Formula & Space group & System & observed & Theory & Result \\
\hline
NbAsS$_5$ & P$\bar{1}$ & - & - & r2SCAN+rVV10 & density 3.43 g/cm³; energy above competing phases 46 meV/atom; cohesive energy 4.17 eV/atom \\
thorium aluminum silicide (ThAlSi$_2$) & P$\bar{6}$m2 & - & - & r²SCAN & density 5.89 g/cm³; cohesive energy 5.14 eV/atom; states at Fermi level 0.255 per eV per atom \\
ZrNb2O5 & P-1 & - & - & r²SCAN & density 5.84 g/cm³; energy above competing phases 74 meV/atom; cohesive energy 7.04 eV/atom \\
ZnAlGeN3 & P21 & - & - & r²SCAN & density 5.20 g/cm³; energy above competing phases 4 meV/atom; cohesive energy 4.65 eV/atom \\
zinc hafnium nitride (Zn$_4$HfN$_4$) & C2/c & - & - & r2SCAN+rVV10 & density 7.11 g/cm³; energy above competing phases 24 meV/atom; cohesive energy 4.18 eV/atom \\
intermetallic ScTi$_2$Mn & F$\bar{4}$3m & spin polarization neglected & - & r²SCAN & density 5.02 g/cm³; cohesive energy 3.81 eV/atom; states at Fermi level 1.895 per eV per atom \\
tantalum selenide (Ta$_2$Se$_5$) & Pmmn & - & - & r2SCAN+rVV10 & density 7.50 g/cm³; energy above competing phases 78 meV/atom; cohesive energy 5.07 eV/atom; states at Fermi level 0.20 per eV per atom \\
lanthanum niobium gallium boride (LaNb$_3$Ga$_2$B$_4$) & P$\bar{6}$m2 & - & - & r²SCAN & density 7.21 g/cm³; energy above competing phases 256 meV/atom; cohesive energy 5.94 eV/atom; states at Fermi level 0.61 per eV per atom \\
intermetallic Ni$_2$Al$_3$ & P$\bar{4}$c2 & - & Ni2Al3 (hexagonal, P-3m1): density = 4.76 g/cm³ & r²SCAN & density 4.96 g/cm³; energy above competing phases 258 meV/atom; cohesive energy 4.40 eV/atom; states at Fermi level 0.28 per eV per atom \\
molybdenum carbide (Mo$_4$C) & P2$_1$/c & - & - & r²SCAN & density 9.57 g/cm³; energy above competing phases 46 meV/atom; cohesive energy 6.06 eV/atom; states at Fermi level 0.56 per eV per atom \\
lithium manganese iron oxide (LiMnFeO$_3$) & Cm & - & - & r2SCAN+U & density 3.93 g/cm³ \\
BaLaSbO$_5$ & I4/mmm & - & - & r²SCAN & density 5.90 g/cm³; energy above competing phases 166 meV/atom; cohesive energy 5.44 eV/atom \\
SnV3O9 & Cc & - & - & r2SCAN+U & density 3.28 g/cm³; energy above competing phases 38 meV/atom \\
CoSb$_2$Te$_5$ & P3 & - & - & r2SCAN+rVV10 & density 6.64 g/cm³; energy above competing phases 70 meV/atom; cohesive energy 2.97 eV/atom; states at Fermi level 0.21 per eV per atom \\
TaOsIr & Ama2 & - & - & r²SCAN & density 20.31 g/cm³; energy above competing phases 228 meV/atom; cohesive energy 8.01 eV/atom; states at Fermi level 0.97 per eV per atom \\
intermetallic Zr$_2$Cr$_3$Ni & Cmcm & - & - & r²SCAN & density 6.89 g/cm³; energy above competing phases 128 meV/atom; cohesive energy 4.44 eV/atom; states at Fermi level 0.74 per eV per atom \\
Ba$_2$Sb$_2$Te$_5$ & C222$_1$ & - & - & r²SCAN & density 5.11 g/cm³; energy above competing phases 100 meV/atom; cohesive energy 3.19 eV/atom \\
strontium germanide (SrGe$_6$) & R$\bar{3}$m & - & - & r2SCAN+rVV10 & density 5.21 g/cm³; energy above competing phases 43 meV/atom; cohesive energy 3.97 eV/atom; states at Fermi level 0.03 per eV per atom \\
BCN & R$\bar{3}$m & - & BCN (hexagonal): density = 2.237 g/cm³ (powder, X-ray density, sample 2 of 3, X-ray diffraction) & r²SCAN & density 2.12 g/cm³; energy above competing phases 4 meV/atom; states at Fermi level 0.00 per eV per atom \\
ScSbF$_6$ & C2 & - & - & r2SCAN+rVV10 & density 3.63 g/cm³; energy above competing phases 28 meV/atom; cohesive energy 4.91 eV/atom \\
barium yttrium germanide (BaYGe$_2$) & Cmcm & - & - & r²SCAN & density 5.50 g/cm³; energy above competing phases 59 meV/atom; cohesive energy 4.27 eV/atom; states at Fermi level 0.20 per eV per atom \\
FeScAlVN$_4$ & Cm & - & - & r²SCAN & density 4.70 g/cm³; energy above competing phases 76 meV/atom; cohesive energy 5.77 eV/atom; states at Fermi level 0.17 per eV per atom \\
ruthenium rhodium indium antimonide (RuRhInSb$_4$) & P2$_1$/c & - & - & r2SCAN+rVV10 & density 8.94 g/cm³; energy above competing phases 172 meV/atom; cohesive energy 3.96 eV/atom; states at Fermi level 0.35 per eV per atom \\
sodium iron iridium oxide (Na$_2$FeIrO$_6$) & P2$_1$/c & - & - & r2SCAN+U & density 6.01 g/cm³; energy above competing phases 37 meV/atom; states at Fermi level 0.34 per eV per atom \\
SrNbO2 & P-1 & - & - & r²SCAN & density 5.51 g/cm³; cohesive energy 6.10 eV/atom; states at Fermi level 0.142 per eV per atom \\
aluminum tungsten nitride (Al$_2$WN$_4$) & Cmmm & - & - & r²SCAN & density 6.59 g/cm³; energy above competing phases 327 meV/atom; cohesive energy 5.71 eV/atom; states at Fermi level 0.11 per eV per atom \\
ordered Ge$_{0.25}$Si$_{0.75}$ & R$\bar{3}$ & - & - & r²SCAN & density 3.44 g/cm³; energy above competing phases 190 meV/atom; cohesive energy 4.28 eV/atom; states at Fermi level 0.06 per eV per atom \\
neodymium iron telluride (NdFeTe$_3$) & Pnma & - & - & HSE06+D3 & density 7.57 g/cm³ \\
SrTe (strontium telluride) & I$\bar{4}$3m & - & SrTe (Fm-3m): cohesive energy = 660 kJ/mol (heats of formation); SrTe (rock-salt, Fm-3m): density = 4.83 g/cm³ & r2SCAN+rVV10 & density 5.32 g/cm³; energy above competing phases 246 meV/atom; cohesive energy 4.02 eV/atom \\
Sr$_2$IrSiSe$_6$ & P2$_1$ & - & - & r²SCAN & density 5.42 g/cm³; energy above competing phases 67 meV/atom; cohesive energy 4.24 eV/atom \\
copper beryllium telluride (Cu$_3$BeTe$_4$) & I$\bar{4}$2m & - & - & r2SCAN+rVV10 & density 6.16 g/cm³; energy above competing phases 47 meV/atom; cohesive energy 3.41 eV/atom; states at Fermi level 0.51 per eV per atom \\
Sc2Si2N4Se & P21/c & - & - & r2SCAN+rVV10 & density 3.98 g/cm³; energy above competing phases 164 meV/atom; cohesive energy 6.01 eV/atom \\